Relaxed structures from a DFT study of C on Si's site next to a vacancy of N in Si3N4 (P63/m)

They can include metastable forms and reference structures, such as a clean host or a free molecule. Learned potentials proposed many of the starting structures, and made any amorphous part.

A periodic cell (CN95Si71, charge +1), relaxed in HSE06:
167
Lattice="0 -13.173 0 11.4082 -6.5865 0 -3.8027 6.5865 11.6245" pbc="T T T"
N 8.583 -15.311 0.725
Si 5.211 -14.661 0.723
Si 2.631 -14.343 0.724
Si 10.014 -14.321 0.726
N 5.243 -12.922 0.719
N 1.365 -11.206 0.729
N 9.014 -11.18 0.722
Si -0.23 -10.517 0.734
Si 7.413 -10.499 0.715
N -0.031 -8.803 0.73
N 4.823 -8.758 0.727
N 7.624 -8.779 0.719
Si 1.567 -8.165 0.727
Si 9.215 -8.095 0.725
Si 6.235 -7.757 0.724
N 1.354 -6.444 0.725
N 8.992 -6.372 0.731
N 4.991 -4.676 0.724
C 3.625 -4.597 0.724
N 1.165 -2.196 0.722
N 2.944 -4.574 1.942
N 6.133 -15.175 2.136
Si 1.371 -5.469 2.129
N 7.559 -4.378 2.138
N 10.366 -17.58 2.195
Si 7.756 -15.82 2.156
N 2.437 -13.375 2.176
N 10.008 -13.366 2.178
Si 5.194 -11.999 2.177
Si 2.214 -11.654 2.177
Si 9.843 -11.636 2.178
N 3.804 -10.97 2.184
N 6.603 -10.988 2.174
Si 4.014 -9.26 2.182
N 2.419 -8.574 2.178
N 10.078 -8.534 2.166
N 6.184 -6.793 2.17
Si 8.962 -5.421 2.182
Si 5.997 -5.083 2.194
N 0.048 -4.375 2.163
Si 0.264 -2.65 2.154
Si 3.633 -3.942 3.535
N 3.781 -2.223 3.516
N 8.58 -15.327 3.607
Si 5.373 -14.692 3.611
Si 10.007 -14.326 3.624
N 5.213 -12.967 3.626
N 1.364 -11.214 3.631
N 9.003 -11.187 3.628
Si -0.219 -10.5 3.649
Si 7.41 -10.492 3.627
N -0.014 -8.779 3.641
N 4.821 -8.756 3.636
N 7.622 -8.773 3.616
Si 1.585 -8.114 3.628
Si 9.216 -8.095 3.623
Si 6.231 -7.746 3.634
N 1.439 -6.374 3.599
N 9.003 -6.369 3.636
N 5.189 -4.635 3.63
N 1.036 -2.186 3.628
Si 2.42 -1.15 3.619
N 2.797 -4.412 4.998
Si 5.187 -12.015 5.082
Si 2.208 -11.656 5.082
N 3.8 -10.977 5.089
N 6.594 -10.994 5.078
Si 4.008 -9.26 5.089
N 2.417 -8.561 5.085
N -1.413 -6.795 5.082
N 6.201 -6.797 5.087
Si 1.388 -5.429 5.058
Si 8.988 -5.427 5.099
Si -1.587 -5.067 5.087
Si 6.025 -5.077 5.092
N 0.006 -4.393 5.075
N 7.605 -4.388 5.074
Si 0.213 -2.677 5.079
Si 7.798 -2.668 5.073
N -1.365 -1.956 5.082
N 6.204 -1.979 5.068
N 2.403 -0.212 5.077
N -1.021 2.184 5.117
N 8.612 -15.347 6.528
N 5.214 -12.963 6.537
N 1.368 -11.213 6.544
N 8.984 -11.206 6.54
Si 7.399 -10.498 6.537
N 4.808 -8.755 6.549
N 7.608 -8.781 6.534
Si 1.584 -8.104 6.539
Si 9.2 -8.102 6.539
Si -1.39 -7.742 6.538
Si 6.222 -7.746 6.544
N 1.423 -6.375 6.516
N 5.176 -4.621 6.527
Si 3.593 -3.913 6.49
N 1.02 -2.181 6.534
N 3.802 -2.198 6.502
Si 5.391 -1.515 6.532
Si 2.42 -1.16 6.53
Si -0.213 -10.498 6.583
N -0.007 -8.781 6.574
N 9.024 -6.372 6.557
Si 5.185 -12.014 7.992
N 3.802 -10.974 8.004
N 6.585 -10.992 7.991
Si 3.995 -9.254 8.002
N 2.398 -8.567 8.003
N -1.4 -6.798 7.995
N 6.192 -6.794 7.996
Si 1.387 -5.429 7.976
Si -1.59 -5.069 7.997
Si 6.015 -5.068 7.985
N 0.002 -4.392 7.99
N 2.794 -4.407 7.961
N 7.608 -4.392 7.99
Si 0.21 -2.676 7.99
Si 7.814 -2.675 7.988
N -1.377 -1.969 7.996
N 6.234 -1.96 7.988
N 2.4 -0.212 7.986
Si -2.417 1.159 8.016
Si 2.221 1.51 7.979
N -1.009 2.177 8.076
Si 7.389 -10.5 9.45
N 7.593 -8.778 9.448
N 1.414 -6.38 9.434
N 5.197 -4.601 9.44
Si 3.605 -3.905 9.423
N 1.021 -2.171 9.443
N 3.818 -2.188 9.442
Si -2.215 -1.527 9.45
Si 2.428 -1.159 9.439
N 1.385 1.95 9.442
N -2.77 4.402 9.439
N 4.776 -8.739 9.468
Si 1.569 -8.106 9.459
Si -1.384 -7.737 9.453
Si 6.206 -7.74 9.453
N -2.434 -4.625 9.451
Si 5.412 -1.51 9.45
N -2.365 0.214 9.475
N 5.197 0.215 9.452
Si -0.171 2.645 9.538
N -0.023 -8.809 9.558
Si 5.159 -12.008 10.905
N 3.756 -10.964 10.94
N 6.564 -10.995 10.899
Si 3.953 -9.233 10.918
N 2.329 -8.589 10.934
N -1.365 -6.789 10.897
N 6.205 -6.779 10.898
Si 1.391 -5.412 10.885
Si -1.587 -5.067 10.903
Si 6.039 -5.05 10.891
N 0.002 -4.383 10.893
N 2.801 -4.401 10.879
N 7.652 -4.375 10.905
Si 0.212 -2.674 10.897
N -1.382 -1.987 10.9
N 6.274 -1.948 10.907
N 2.382 -0.207 10.903
Si -2.433 1.117 10.944
Si 2.194 1.504 10.878
Si -3.539 3.937 10.915
N -0.859 2.012 11.132

A periodic cell (CN95Si71, charge -1), relaxed in HSE06:
167
Lattice="0 -13.173 0 11.4082 -6.5865 0 -3.8027 6.5865 11.6245" pbc="T T T"
N 8.554 -15.32 0.725
Si 4.958 -14.905 0.723
Si 2.594 -14.298 0.724
Si 9.988 -14.33 0.725
N 5.208 -13.005 0.719
N 1.371 -11.179 0.73
N 9.035 -11.183 0.72
Si -0.228 -10.502 0.734
Si 7.426 -10.52 0.716
N -0.032 -8.786 0.73
N 4.826 -8.762 0.73
N 7.631 -8.801 0.722
Si 1.573 -8.13 0.729
Si 9.22 -8.111 0.726
Si 6.245 -7.762 0.728
N 1.412 -6.414 0.727
N 9.016 -6.384 0.731
N 5.046 -4.835 0.727
C 3.755 -4.061 0.727
N 1.135 -2.16 0.723
N 2.934 -4.446 2.003
Si 7.703 -15.844 2.146
N 6.062 -15.248 2.13
Si 5.192 -12.048 2.141
Si 1.486 -5.416 2.126
N 10.372 -17.581 2.195
N 9.991 -13.372 2.172
N 2.377 -13.346 2.195
Si 2.212 -11.631 2.185
Si 9.876 -11.639 2.172
N 3.813 -10.977 2.186
N 6.608 -11.017 2.166
Si 4.017 -9.266 2.183
N 2.417 -8.579 2.183
N 10.076 -8.553 2.172
N 6.242 -6.83 2.192
Si 8.961 -5.427 2.183
Si 5.972 -5.114 2.16
N 0.073 -4.386 2.168
N 7.565 -4.403 2.158
Si 0.274 -2.663 2.155
Si 3.613 -3.916 3.52
N 8.552 -15.324 3.594
Si 5.363 -14.699 3.602
Si 9.987 -14.328 3.614
N 5.222 -12.971 3.623
N 1.368 -11.184 3.645
N 9.014 -11.195 3.62
Si -0.222 -10.49 3.649
Si 7.415 -10.515 3.617
N -0.023 -8.769 3.64
N 4.824 -8.763 3.642
N 7.63 -8.799 3.633
Si 1.582 -8.098 3.626
Si 9.22 -8.109 3.626
Si 6.246 -7.763 3.64
N 1.452 -6.364 3.602
N 9.02 -6.381 3.642
N 5.178 -4.644 3.626
N 1.021 -2.169 3.638
N 3.77 -2.187 3.555
Si 2.405 -1.134 3.624
N 2.797 -4.395 5.018
Si 5.187 -12.02 5.072
Si 2.204 -11.646 5.095
N 3.801 -10.978 5.092
N 6.598 -11.004 5.075
Si 4.005 -9.26 5.091
N 2.414 -8.559 5.086
N -1.426 -6.796 5.075
N 6.207 -6.805 5.091
Si 1.402 -5.423 5.056
Si 8.988 -5.43 5.099
Si -1.583 -5.068 5.08
Si 6.013 -5.079 5.072
N 0.009 -4.395 5.082
N 7.603 -4.395 5.078
Si 0.214 -2.678 5.084
Si 7.789 -2.674 5.066
N -1.368 -1.965 5.092
N 6.2 -1.981 5.068
N 2.388 -0.2 5.089
N -1.023 2.187 5.116
N 8.608 -15.348 6.52
N 5.215 -12.965 6.534
N 8.985 -11.199 6.532
Si 7.397 -10.499 6.533
N 7.604 -8.782 6.54
Si 1.581 -8.1 6.541
Si 9.198 -8.102 6.545
Si -1.396 -7.74 6.532
Si 6.217 -7.748 6.548
N 1.422 -6.371 6.52
N 5.179 -4.625 6.526
Si 3.595 -3.914 6.495
N 1.016 -2.177 6.541
N 3.799 -2.196 6.513
Si 5.389 -1.518 6.528
Si 2.419 -1.156 6.535
N 1.367 -11.207 6.556
Si -0.216 -10.493 6.586
N -0.011 -8.774 6.561
N 4.805 -8.76 6.554
N 9.028 -6.373 6.56
Si 5.181 -12.019 7.992
N 3.798 -10.979 8
N 6.583 -10.992 7.989
Si 3.984 -9.259 8.008
N 2.394 -8.566 8
N -1.419 -6.786 7.982
N 6.182 -6.799 7.999
Si 1.391 -5.432 7.986
Si -1.591 -5.059 7.991
Si 6.019 -5.07 7.983
N 0.004 -4.392 7.99
N 2.8 -4.416 7.968
N 7.611 -4.396 7.986
Si 0.209 -2.674 7.997
Si 7.815 -2.679 7.984
N -1.381 -1.972 8.001
N 6.233 -1.968 7.981
N 2.405 -0.216 7.991
Si -2.403 1.164 8.023
Si 2.207 1.51 8.007
N -1.012 2.197 8.063
Si 7.386 -10.491 9.448
N 7.584 -8.77 9.448
Si -1.4 -7.721 9.447
N 1.422 -6.383 9.438
N -2.431 -4.596 9.44
N 5.209 -4.611 9.444
Si 3.611 -3.928 9.434
N 1.024 -2.177 9.445
N 3.827 -2.213 9.433
Si 5.416 -1.524 9.449
Si 2.444 -1.175 9.441
N 5.214 0.204 9.446
N -2.785 4.418 9.43
N -0.034 -8.772 9.521
N 4.749 -8.737 9.48
Si 1.56 -8.111 9.467
Si 6.185 -7.743 9.461
Si -2.219 -1.512 9.457
N -2.351 0.222 9.477
N 1.373 1.943 9.454
Si -0.191 2.672 9.56
Si 5.158 -12.014 10.904
N 3.762 -10.989 10.921
N 6.57 -10.996 10.898
Si 3.9 -9.257 10.928
N 2.259 -8.66 10.94
N -1.427 -6.759 10.879
N 6.188 -6.785 10.902
Si 1.391 -5.461 10.922
Si 6.072 -5.053 10.893
Si -1.59 -5.045 10.898
N 0.011 -4.39 10.894
N 2.806 -4.43 10.889
N 7.677 -4.386 10.902
Si 0.215 -2.679 10.901
N -1.385 -1.992 10.901
N 6.272 -1.967 10.903
N 2.44 -0.243 10.889
Si 2.169 1.473 10.919
Si -3.529 3.924 10.915
Si -2.317 1.171 10.952
N -0.87 2.142 11.076

A periodic cell (CN95Si71, net moment 1 μB), relaxed in HSE06:
167
Lattice="0 -13.173 0 11.4082 -6.5865 0 -3.8027 6.5865 11.6245" pbc="T T T"
C 2.428 -1.389 0.424
N 1.176 -2.128 0.639
N 3.645 -2.137 0.627
N 8.613 -15.33 0.726
Si 5.307 -14.684 0.706
Si 10.049 -14.347 0.73
N 5.204 -12.968 0.736
N 8.988 -11.198 0.721
Si 7.399 -10.497 0.724
N 0.019 -8.831 0.739
N 4.818 -8.815 0.733
N 7.608 -8.779 0.728
Si 1.597 -8.121 0.731
Si 9.205 -8.1 0.718
Si 6.205 -7.755 0.737
N 1.408 -6.391 0.728
N 8.995 -6.376 0.735
N 5.146 -4.564 0.728
Si 3.539 -3.891 0.706
N 1.362 -11.412 0.839
Si -0.18 -10.565 0.771
N 6.173 -15.155 2.149
N 10.087 -8.528 2.146
N 0.032 -4.333 2.147
Si 0.306 -2.605 2.128
N 10.373 -17.584 2.211
Si 7.784 -15.831 2.164
N 10.03 -13.357 2.17
Si 5.203 -12.019 2.185
Si 9.846 -11.619 2.172
N 3.783 -11.04 2.212
N 6.598 -10.997 2.181
Si 3.996 -9.31 2.187
N 2.428 -8.57 2.185
N 6.16 -6.78 2.177
Si 1.382 -5.42 2.172
Si 8.964 -5.422 2.186
Si 5.981 -5.044 2.182
N 2.769 -4.378 2.173
N 7.581 -4.379 2.178
Si 2.224 -11.832 2.332
N 8.597 -15.314 3.613
Si 5.384 -14.676 3.619
Si 10.019 -14.305 3.627
N 5.228 -12.954 3.641
N 9.002 -11.183 3.631
Si 7.408 -10.491 3.635
N -0.013 -8.767 3.639
N 4.828 -8.785 3.627
N 7.62 -8.772 3.612
Si 1.587 -8.102 3.63
Si 9.221 -8.099 3.608
Si 6.222 -7.742 3.624
N 1.414 -6.369 3.625
N 9.001 -6.377 3.632
N 5.149 -4.575 3.634
Si 3.565 -3.836 3.617
N 1.049 -2.054 3.588
N 3.769 -2.103 3.562
Si 2.435 -0.952 3.578
N 1.355 -11.189 3.698
Si -0.225 -10.485 3.658
Si 0.243 -2.627 5.048
Si 5.19 -12.005 5.096
Si 2.21 -11.627 5.142
N 3.808 -10.965 5.108
N 6.605 -10.997 5.092
Si 4.018 -9.253 5.088
N 2.431 -8.548 5.081
N -1.406 -6.771 5.086
N 6.183 -6.789 5.077
Si 1.389 -5.41 5.074
Si 8.973 -5.43 5.087
Si 5.995 -5.059 5.077
Si -1.573 -5.04 5.094
N 0.02 -4.353 5.056
N 2.777 -4.365 5.073
N 7.591 -4.387 5.074
Si 7.804 -2.668 5.067
N -1.358 -1.955 5.068
N 6.213 -1.972 5.073
N 2.403 -0.169 5.142
N -1.039 2.188 5.104
N 8.616 -15.343 6.518
N 5.222 -12.962 6.544
N -0.003 -8.777 6.532
N 4.828 -8.761 6.541
N 7.613 -8.785 6.529
Si 1.591 -8.1 6.532
Si 9.205 -8.111 6.527
Si -1.384 -7.737 6.53
Si 6.231 -7.743 6.533
N 1.416 -6.369 6.526
N 9.006 -6.388 6.533
N 5.165 -4.628 6.539
Si 3.589 -3.904 6.536
N 1.022 -2.168 6.534
N 3.805 -2.191 6.535
Si 5.392 -1.514 6.533
N 1.371 -11.182 6.581
N 8.998 -11.202 6.566
Si -0.22 -10.493 6.552
Si 7.408 -10.503 6.554
Si 2.425 -1.15 6.553
Si 5.192 -12.019 8.002
N 3.809 -10.98 8.003
N 6.607 -11.012 8.012
Si 4.016 -9.262 7.993
N 2.434 -8.552 7.982
N -1.395 -6.811 8
N 6.205 -6.807 7.995
Si 1.383 -5.435 7.99
Si -1.585 -5.09 8.031
Si 6.006 -5.083 7.989
N 0 -4.4 7.999
N 2.783 -4.409 7.99
N 7.596 -4.404 7.977
Si 0.214 -2.685 7.985
Si 7.807 -2.689 7.964
N -1.373 -1.981 7.987
N 6.227 -1.973 7.985
N 2.391 -0.215 8.017
Si -2.432 1.14 7.988
Si 2.217 1.512 8.015
N -1.029 2.158 7.993
N 0.014 -8.823 9.411
N 7.615 -8.819 9.449
Si 1.59 -8.12 9.432
Si -1.368 -7.801 9.429
Si 6.237 -7.764 9.447
N 1.409 -6.393 9.441
N 5.174 -4.632 9.445
Si 3.591 -3.917 9.447
Si -2.209 -1.54 9.445
Si 5.399 -1.521 9.445
N -2.405 0.186 9.441
Si -0.211 2.644 9.438
N -2.779 4.38 9.403
Si 7.42 -10.544 9.481
N 4.812 -8.759 9.454
N -2.421 -4.724 9.522
N 1.016 -2.209 9.455
N 3.805 -2.199 9.459
Si 2.41 -1.167 9.465
N 5.209 0.204 9.455
N 1.374 1.953 9.458
Si 5.178 -12.016 10.909
N 3.794 -10.974 10.909
N 6.6 -11.023 10.931
Si 3.994 -9.252 10.905
N 2.391 -8.568 10.904
N 6.225 -6.806 10.899
Si 1.379 -5.449 10.901
Si 6.018 -5.076 10.896
N -0.031 -4.454 10.924
N 2.779 -4.421 10.9
N 7.607 -4.388 10.896
Si 0.195 -2.73 10.903
Si 7.846 -2.67 10.866
N -1.377 -1.994 10.902
N 6.256 -1.96 10.896
N 2.365 -0.209 10.918
Si -2.435 1.137 10.891
Si 2.199 1.523 10.915
N -1.035 2.154 10.882
N -1.388 -6.985 10.968
Si -1.594 -5.232 10.998

A periodic cell (CN95Si71, charge -1), relaxed in HSE06:
167
Lattice="0 -13.173 0 11.4082 -6.5865 0 -3.8027 6.5865 11.6245" pbc="T T T"
N 8.637 -15.341 0.726
Si 5.384 -14.71 0.729
Si 10.049 -14.331 0.724
N 5.193 -12.983 0.738
N 1.386 -11.203 0.722
N 8.981 -11.213 0.732
Si -0.207 -10.505 0.714
Si 7.393 -10.499 0.743
N 0.035 -8.783 0.7
N 4.866 -8.787 0.737
N 7.605 -8.798 0.74
Si 1.636 -8.103 0.705
Si 9.176 -8.111 0.724
Si 6.247 -7.693 0.684
N 1.418 -6.378 0.716
N 9.046 -6.384 0.729
N 5.187 -4.563 0.718
Si 3.603 -3.909 0.718
N 3.784 -2.19 0.727
N 0.982 -2.146 0.716
Si 2.409 -1.147 0.745
N 10.394 -17.572 2.173
Si 7.821 -15.849 2.176
N 6.236 -15.139 2.181
N 2.39 -13.383 2.206
N 10.016 -13.378 2.179
Si 5.18 -12.026 2.186
Si 2.213 -11.662 2.185
Si 9.823 -11.651 2.183
N 3.804 -10.982 2.173
N 6.591 -11.014 2.191
Si 4.034 -9.267 2.175
N 10.026 -8.561 2.179
N 2.45 -8.544 2.17
N 6.192 -6.796 2.205
Si 1.388 -5.424 2.173
Si 8.991 -5.43 2.172
Si 6.011 -5.075 2.155
N 0.005 -4.384 2.18
N 2.783 -4.401 2.174
N 7.611 -4.39 2.176
Si 0.208 -2.662 2.187
N 8.626 -15.341 3.635
Si 5.392 -14.695 3.634
Si 10.033 -14.322 3.635
N 5.215 -12.969 3.638
N 1.375 -11.202 3.628
N 8.987 -11.198 3.637
Si -0.204 -10.494 3.627
Si 7.394 -10.497 3.64
N 0.008 -8.774 3.624
N 4.825 -8.774 3.639
N 7.602 -8.782 3.646
Si 1.602 -8.097 3.623
Si 9.191 -8.104 3.631
Si 6.217 -7.738 3.635
N 1.415 -6.368 3.631
N 9.021 -6.377 3.629
N 5.177 -4.613 3.624
Si 3.596 -3.901 3.63
N 1.019 -2.161 3.637
N 3.805 -2.191 3.643
Si 2.427 -1.136 3.708
Si 5.173 -12.017 5.088
Si 2.204 -11.691 5.086
N 3.795 -10.981 5.077
N 6.586 -10.999 5.091
Si 4.009 -9.271 5.084
N 2.431 -8.546 5.079
N -1.406 -6.778 5.088
N 6.184 -6.791 5.096
Si 1.385 -5.413 5.085
Si 8.983 -5.424 5.078
Si 6.004 -5.062 5.079
Si -1.578 -5.048 5.09
N 0.011 -4.358 5.104
N 2.786 -4.389 5.092
N 7.6 -4.388 5.086
Si 7.812 -2.671 5.086
Si 0.228 -2.625 5.101
N -1.381 -1.961 5.088
N 6.229 -1.971 5.086
N -1.031 2.192 5.074
N 2.395 -0.217 5.157
N 8.604 -15.328 6.546
N 5.237 -12.963 6.54
N 1.365 -11.17 6.51
N 8.981 -11.199 6.544
Si -0.211 -10.49 6.527
Si 7.391 -10.497 6.543
N -0.013 -8.772 6.532
N 4.816 -8.776 6.543
Si 1.586 -8.113 6.531
Si 9.19 -8.096 6.536
Si -1.389 -7.733 6.541
Si 6.211 -7.743 6.542
N 1.394 -6.384 6.527
N 9.006 -6.373 6.535
N 5.17 -4.597 6.535
Si 3.587 -3.866 6.547
Si 5.385 -1.515 6.533
N 7.601 -8.778 6.55
N 0.998 -2.1 6.565
N 3.798 -2.148 6.59
Si 2.416 -1.052 6.904
Si 0.189 -2.684 7.946
Si 2.224 1.369 7.903
Si 5.189 -12.021 7.99
N 3.796 -11.011 7.975
N 6.592 -10.998 8
Si 3.999 -9.292 7.991
N 2.427 -8.555 7.985
N -1.409 -6.795 8.003
N 6.19 -6.785 7.991
Si 1.369 -5.452 7.984
Si -1.6 -5.072 7.998
Si 6.009 -5.058 7.982
N 2.788 -4.459 7.987
N -0.006 -4.395 7.991
N 7.597 -4.379 7.995
Si 7.791 -2.657 8
N -1.377 -1.961 7.997
N 6.189 -1.983 8.002
Si -2.428 1.167 7.986
N -1.027 2.179 7.976
C 2.418 -1.838 8.872
N 0.004 -8.81 9.441
N 4.82 -8.76 9.435
Si 1.59 -8.123 9.44
Si 6.223 -7.742 9.441
N 1.392 -6.396 9.441
N 1.202 -2.26 9.354
N 3.623 -2.255 9.418
Si -2.202 -1.512 9.447
Si 5.281 -1.53 9.42
N -2.4 0.213 9.439
N 5.18 0.189 9.43
N 1.382 1.871 9.382
Si -0.172 2.629 9.421
N -2.806 4.432 9.45
Si 7.391 -10.499 9.455
N 7.614 -8.779 9.455
Si -1.374 -7.757 9.455
N -2.424 -4.609 9.45
N 5.176 -4.616 9.451
Si 3.569 -4.013 9.467
N 3.799 -10.953 10.882
N 6.577 -11.013 10.893
Si 4.015 -9.26 10.896
N 2.43 -8.544 10.897
N -1.396 -6.789 10.902
N 6.202 -6.792 10.895
Si 1.369 -5.466 10.907
Si -1.579 -5.061 10.897
Si 6.02 -5.068 10.908
N 2.787 -4.474 10.924
N 0.02 -4.384 10.877
N 7.604 -4.382 10.898
Si 0.316 -2.677 10.899
Si 7.775 -2.657 10.889
N 6.15 -2.005 10.864
N -1.284 -1.943 10.862
Si 5.136 1.143 10.893
Si -2.413 1.169 10.891
Si 2.22 1.446 10.882
N -1.006 2.174 10.884
N 2.466 -0.164 10.98

A periodic cell (CN95Si71, charge -2, net moment 1 μB), relaxed in HSE06:
167
Lattice="0 -13.173 0 11.4082 -6.5865 0 -3.8027 6.5865 11.6245" pbc="T T T"
N 3.68 -2.124 0.61
C 2.434 -1.193 0.609
N 8.612 -15.331 0.726
Si 5.302 -14.698 0.712
Si 10.038 -14.333 0.731
N 5.244 -12.977 0.73
N 8.983 -11.191 0.721
Si -0.168 -10.542 0.746
Si 7.385 -10.501 0.73
N 0.004 -8.8 0.73
N 4.808 -8.841 0.741
N 7.601 -8.78 0.731
Si 1.594 -8.12 0.732
Si 9.205 -8.103 0.723
Si 6.185 -7.771 0.744
N 1.406 -6.385 0.728
N 9.001 -6.376 0.731
N 5.142 -4.566 0.729
Si 3.535 -3.834 0.699
N 1.177 -2.123 0.658
N 1.362 -11.303 0.762
N 0.034 -4.321 2.15
Si 0.322 -2.569 2.128
N 10.381 -17.566 2.199
Si 7.787 -15.837 2.167
N 6.188 -15.164 2.156
N 10.014 -13.346 2.172
Si 5.158 -12.041 2.189
Si 9.852 -11.603 2.171
N 3.72 -11.116 2.192
N 6.573 -10.998 2.181
Si 3.957 -9.401 2.181
N 2.429 -8.565 2.18
N 10.07 -8.539 2.156
N 6.149 -6.789 2.177
Si 1.387 -5.404 2.17
Si 8.986 -5.417 2.182
Si 5.979 -5.049 2.177
N 2.778 -4.375 2.17
N 7.587 -4.388 2.177
Si 2.084 -12.077 2.312
Si 2.468 -0.887 3.54
N 8.6 -15.32 3.619
Si 5.389 -14.689 3.626
Si 10.018 -14.304 3.625
N 8.996 -11.179 3.629
Si 7.395 -10.495 3.628
N -0.016 -8.757 3.637
N 4.817 -8.821 3.613
N 7.612 -8.774 3.617
Si 1.59 -8.109 3.624
Si 9.217 -8.101 3.609
Si 6.199 -7.761 3.617
N 1.414 -6.369 3.62
N 9.006 -6.376 3.63
N 5.151 -4.592 3.632
Si 3.569 -3.827 3.618
N 1.079 -2.063 3.594
N 3.789 -2.12 3.604
N 5.299 -12.966 3.654
N 1.376 -11.135 3.712
Si -0.195 -10.487 3.652
Si 0.265 -2.621 5.033
Si 5.198 -12.017 5.092
Si 2.213 -11.644 5.113
N 3.819 -10.979 5.117
N 6.605 -10.991 5.095
Si 4.016 -9.273 5.081
N 2.443 -8.533 5.082
N -1.412 -6.77 5.087
N 6.17 -6.802 5.072
Si 1.389 -5.413 5.07
Si 8.983 -5.428 5.082
Si 5.994 -5.067 5.07
Si -1.572 -5.036 5.087
N 0.021 -4.354 5.054
N 2.782 -4.38 5.076
N 7.593 -4.396 5.076
Si 7.808 -2.676 5.073
N -1.353 -1.957 5.068
N 6.22 -1.988 5.087
N -1.041 2.196 5.101
N 2.387 -0.181 5.185
N 8.62 -15.349 6.525
N 5.237 -12.969 6.549
Si -0.206 -10.498 6.544
Si 7.41 -10.501 6.549
N 0.002 -8.777 6.525
N 4.829 -8.769 6.539
N 7.617 -8.782 6.531
Si 1.596 -8.102 6.529
Si 9.212 -8.111 6.523
Si -1.38 -7.739 6.534
Si 6.228 -7.748 6.53
N 1.414 -6.371 6.526
N 9.01 -6.388 6.531
N 5.167 -4.633 6.536
Si 3.589 -3.906 6.535
N 1.024 -2.186 6.541
Si 5.393 -1.522 6.538
N 1.382 -11.18 6.582
N 8.999 -11.199 6.555
N 3.806 -2.197 6.559
Si 2.42 -1.153 6.563
Si 5.195 -12.022 8
N 3.81 -10.985 8.008
N 6.603 -11.004 8.003
Si 4.016 -9.268 7.991
N 2.438 -8.552 7.982
N -1.4 -6.815 7.997
N 6.2 -6.806 7.991
Si 1.382 -5.44 7.991
Si -1.589 -5.095 8.02
Si 6.008 -5.08 7.986
N -0.002 -4.406 7.992
N 2.784 -4.415 7.991
N 7.599 -4.405 7.975
Si 0.214 -2.692 7.985
Si 7.814 -2.688 7.977
N -1.37 -1.976 7.987
N 6.23 -1.979 7.993
N 2.39 -0.219 8.034
Si -2.426 1.143 7.986
Si 2.214 1.507 8.012
N -1.023 2.158 7.988
N 0.012 -8.817 9.395
N 7.614 -8.807 9.444
Si 1.589 -8.124 9.437
Si 6.233 -7.76 9.448
N 1.418 -6.396 9.439
N 5.176 -4.627 9.44
Si 3.589 -3.917 9.449
Si -2.207 -1.534 9.445
N -2.407 0.191 9.438
Si -0.212 2.653 9.44
N -2.776 4.376 9.411
Si 7.419 -10.535 9.472
N 4.814 -8.761 9.45
Si -1.371 -7.787 9.459
N -2.424 -4.7 9.487
N 1.016 -2.212 9.454
N 3.806 -2.2 9.467
Si 5.405 -1.526 9.455
Si 2.408 -1.17 9.474
N 5.214 0.202 9.454
N 1.373 1.953 9.458
Si 5.178 -12.013 10.906
N 3.788 -10.98 10.907
N 6.576 -10.996 10.912
Si 3.993 -9.257 10.904
N 2.401 -8.571 10.899
N 6.209 -6.796 10.895
Si 1.374 -5.455 10.906
Si 6.021 -5.063 10.896
N -0.023 -4.448 10.896
N 2.78 -4.422 10.896
N 7.609 -4.385 10.893
Si 0.193 -2.735 10.904
N -1.37 -1.976 10.897
N 6.258 -1.966 10.902
N 2.352 -0.216 10.928
Si -2.431 1.144 10.894
Si 2.188 1.521 10.921
N -1.031 2.153 10.879
Si -3.533 3.929 10.899
N -1.402 -6.943 10.953
Si -1.604 -5.206 10.983
